DFT results

According to PBEsol, W at the Sr position (WSr) (12-fold site) in Ruddlesden–Popper Sr₃Ti₂O₇ (1 in every 12 substituted) (remark: doubtful: the cell isn't fully relaxed) has a net spin moment of the cell of 3.556 μB and a largest spin moment on one atom of 1.469 μB.

At the PBEsol level, a neutral As-site vacancy (VAs) (site 1 of 2) in Ga₂PAs (space group Pmc2₁, no. 26) (cell size N_atoms = 32) (remark: doubtful) shows a net spin moment of the cell of 0.182 μB and a largest spin moment on one atom of 0.020 μB.

At the r2SCAN+D3(BJ) level, P at the S position (PS) (site 1 of 2) in In₆TeS₂Se₃ (space group P3m1, no. 156) (25% P doping) (remark: doubtful) shows a net spin moment of the cell of 0.167 μB and a largest spin moment on one atom of 0.060 μB.

At the r2SCAN+rVV10 level, a neutral O-site vacancy (VO) (4-fold site) in BiFeAl₂O₆ (space group R3, no. 146) (cell size N_atoms = 40) (remark: not the ground state) shows a net spin moment of the cell of 18 μB and a largest spin moment on one atom of 3.920 μB.

At the HSE06 level, Ru substituting for Hf in 1T-HfSe2 (space group P-3m1) (11.1% Ru) shows a net spin moment of the cell of 2 μB and a largest spin moment on one atom of 1.214 μB.

At the r²SCAN level, a neutral Li interstitial in Ba3Hf2MnO9 (space group P-3m1) (30-atom cell) shows a net spin moment of the cell of 7 μB and a largest spin moment on one atom of 3.407 μB.

According to PBEsol, a neutral Sc-site vacancy (v(Sc)) in Mg₂ScVO₆ (space group R3, no. 146) (cell size N_atoms = 40) has a net spin moment of the cell of 3.001 μB and a largest spin moment on one atom of 0.488 μB.

At the r²SCAN level, O at the N position (ON) (site 1 of 3) in SrMg₂CrN₄ (space group Pmn2₁, no. 31) (1 in every 16 substituted) shows a net spin moment of the cell of 1 μB and a largest spin moment on one atom of 0.837 μB.

At the r²SCAN level, O at the N position (ON) (site 2 of 3) in SrZnC₂N₄ (space group P2₁/m, no. 11) (1 in every 16 substituted) shows a net spin moment of the cell of 1 μB and a largest spin moment on one atom of 0.206 μB.

At the r²SCAN level, Ni at the Ga position (NiGa) (site 2 of 2) in CdGa₄O₇ (space group C2/c, no. 15) (1 in every 8 substituted) shows a net spin moment of the cell of 3 μB and a largest spin moment on one atom of 1.959 μB.

According to HSE06, a neutral Ga-site vacancy (VGa) (site 1 of 2) in Ga₄GeSiO₁₀ (space group P-1, no. 2) (cell size N_atoms = 32) has a net spin moment of the cell of 3 μB and a largest spin moment on one atom of 0.718 μB.

At the r²SCAN level, Sc at the Sr position (ScSr) in SrH₄N₂ (space group Fddd, no. 70) (1 in every 4 substituted) (remark: doubtful) shows a net spin moment of the cell of 0.333 μB and a largest spin moment on one atom of 0.011 μB.